Computed values

According to r²SCAN+rVV10, ZrO$_{2}$(101) (P4$_{2}$/nmc)/Cs$_{2}$SnCl$_{6}$(111) (Fm$\bar{3}$m) has a work of separation W$_{sep}$ of 0.387 J/m^2, a shortest interfacial contact distance of 2.97 Å and a potential step due to the interface dipole of 0.889 eV.

At the r²SCAN+rVV10 level, MgCl$_{2}$(0001) (P$\bar{3}$m1)/SrGd$_{2}$O$_{4}$(100) (Pnma) shows a work of separation W$_{sep}$ of 0.257 J/m^2, a shortest interfacial contact distance of 3.24 Å and a potential step due to the interface dipole of -0.0404 eV.

According to r²SCAN+rVV10 with HSE06 band edges, MgCl$_{2}$(0001) (P$\bar{3}$m1) on MoSe$_{2}$(0001) (P6$_{3}$/mmc) has a VBM of MgCl$_{2}$ relative to MoSe$_{2}$ of -3.63 eV and a CBM of MgCl$_{2}$ relative to MoSe$_{2}$ of 1.98 eV.

According to r²SCAN+rVV10 with HSE06 band edges, BiOCl(001) (P4/nmm) on GaAs(110) (F$\bar{4}$3m) has a VBM of BiOCl relative to GaAs of -3.00 eV and a CBM of BiOCl relative to GaAs of -0.944 eV.

At the r²SCAN+rVV10 level, PbTiO$_{3}$(100) (P4mm)/PbZrO$_{3}$(100) (Pbam) shows a work of separation W$_{sep}$ of 1.08 J/m^2, a shortest interfacial contact distance of 1.95 Å and a potential step due to the interface dipole of 0.606 eV.

At the r²SCAN with HSE06 band edges level, TiSi$_{2}$ on Ga$_{2}$AsSb(110) (remark: this method failed a lab check: a barrier's change between two contacts on one III–V crystal; this method failed a lab check: a barrier's change between two nitrides or other such compounds on Si or Ge) shows a Φ$_{Bn}$ of 0.101 eV and a Φ$_{Bp}$ of 0.311 eV.

According to dielectric-dependent PBE0, the a-Al$_{2}$Ti$_{2}$O$_{7}$–4H-SiC interface (remark: a learned potential made the glass) has a calculated band gap of the dielectric of 5.57 eV.

At the r²SCAN+rVV10 level, Fm-3m TiC(100) on Fm-3m NaBr(100) shows a shortest interfacial contact distance of 3.08 Å and a potential step due to the interface dipole of 0.722 eV.